First-principles data

Within LAK with a full core hole on r²SCAN geometries, an O atom (neighbours Ga at 1.82 Å (which has 4 O), Zn at 1.97 Å (3 O), In at 2.09 Å (5 O); 2.41 Å from the defect) at an O vacancy (charge 0; the missing O was bonded to 1 In, 1 Ga and 1 Zn; nearest metals Zn at 1.7 Å, Ga at 1.7 Å, In at 2.5 Å, Ga at 2.6 Å and In at 2.9 Å) in amorphous InGaZnO4 (1 eV broadening, energy scale calibrated to ZnO's measured peak) (remark: such values missed their lab check; a learned potential made the glass; includes a lasting rearrangement of the glass) is found to have a rising-edge energy at 0.25 Mb in the O K-edge absorption spectrum of 531.97 eV, an intensity-weighted mean energy of the O K-edge absorption (528–548 eV) of 538.50 eV, a photon energy of the 1st of 2 absorption maxima at the oxygen K edge of 534.7 eV and a photon energy of O K-edge absorption peak 2 of 2 of 545.9 eV.